Calculated properties

HSE06 predicts that S on C's site next to vanadium (V, which isn't a vacancy) on Si's site in 4H-SiC (space group P63mc) (4H polytype, charge +2, spin 1/2, on the quasi-cubic site of C and the quasi-cubic site of Si, about Cs symmetry, nucleus: S with 3 Si at 2.19 to 2.20 Å and 1 V at 2.38 Å, part of the defect, 2.38 Å from the atom with the most spin) (remark: the isotropic part lacks core polarization) has an isotropic ³³S hyperfine constant of -9.37 MHz and a ³³S anisotropic hf interaction constant b (A_parallel = a_iso + 2b) of -0.64 MHz.
r2SCAN on HSE06 geometries gives the S_C–S_C center in C (space group Fd-3m, #227) (charge -1, spin 1/2, about Cs symmetry, nucleus: S with 6 C at 1.66 to 2.10 Å and 1 S at 2.35 Å, part of the defect and with the most spin) (remark: the isotropic part lacks core polarization) an isotropic ³³S hyperfine constant of 251 MHz and a ³³S anisotropic hf interaction constant b (A_parallel = a_iso + 2b) of 28.1 MHz.